NO adsorbed on 4H-SiC(0001), with one H on each top Si atom, coverage 1.02 per nm², reacted: NOH (with H from the surface, on Si) by HSE06-D3//r²SCAN+rVV10 (remark: not checked against measurements; other products may be lower) -> reactive adsorption energy E_ads vs. gas-phase adsorbate (more negative = stronger binding) -1.29 eV
OH adsorbed on α-cristobalite SiO2(101) with 2.4 OSiMe3 and 2.4 OH per nm², coverage 0.61 per nm², reacted: OH2 (with H from the surface, unbound) by RPBE-D3//r²SCAN+rVV10 (remark: not checked against measurements; one of several forms of this termination; other products may be lower) -> reactive adsorption energy E_ads vs. gas-phase adsorbate (more negative = stronger binding) -1.40 eV